Crystal; Symmetry; System; Method; Remark; Result; observed
Cu2SiO4; I41/amd; -; PBE+D3; doubtful: it includes the strain energy of another functional's geometry; heat of formation -1.4 eV atom⁻¹; -
Ga₃AlP₂As₂; R3m, no. 160; (11-20) surface, 7.9 Å thick; PBEsol; -; surface formation energy 0.8 J/m^2; -
wurtzite cadmium oxide; -; (11-20) surface, 3.6 Å thick; PBEsol; -; calculated lowest direct band-gap energy E_dir 1.370 eV; CdO (Fm-3m): smallest direct gap = 2.29 eV (polycrystal, Burstein-shifted, degenerate n-type, 0.9-1.6e20 electrons per cm3, photocurrent quantum-yield spectra)
WS₂ (tungsten disulfide); -; nanosheet; vdW-DF-cx; -; "calculated maximum gap around the Fermi energy 1.821 eV; calculated HOMO-LUMO gap 1.821 eV"; -
YIn3N4; Pm-3m; neutral Y vacancy, 32-atom cell, from the pure elements; PBEsol; -; energy of formation 9.6 eV; -
CuGaW₂O₈; P2, no. 3; -; r²SCAN; -; heat of formation -2.0 eV atom⁻¹; -
WN (tungsten mononitride); P6₃mc, no. 186; (10-10) surface, 7.5 Å thick; PBEsol; -; "mean NN distance 1.972 angstrom; slab thickness between the outermost nuclei 5.926 angstrom; minimum atomic pair distance r_min 1.918 angstrom"; -
NbMoN₂; P6₃/mmc, no. 194; -; PBE; -; "lattice parameter a 2.909 angstrom; c-axis length 11.47 angstrom; calculated density 8.567 g/cm^3; mean NN distance 2.206 angstrom; minimum atomic pair distance r_min 2.203 angstrom"; -
InGaZnO4; R3m; (11-20) surface, 6.6 Å film; HSE06+D3(BJ); -; EA 4.1 eV; -
LiNbO₂ (lithium niobite); P6₃/mmc, no. 194; (11-20) surface, 4.3 Å thick; PBEsol; -; "mean NN distance 1.933 angstrom; slab thickness between the outermost nuclei 2.894 angstrom; minimum atomic pair distance r_min 1.904 angstrom"; -
rutile tungsten dioxide; P4₂/mnm, no. 136; (100) surface, 9.9 Å thick; LDA; -; "mean NN distance 1.926 angstrom; slab thickness between the outermost nuclei 10.00 angstrom; minimum atomic pair distance r_min 1.874 angstrom"; -
Ni₂In₃; P-3m1, no. 164; (0001) surface, 10.6 Å thick; PBE; doubtful: it includes the strain energy of another functional's geometry; surface formation energy 1.1 J/m^2; -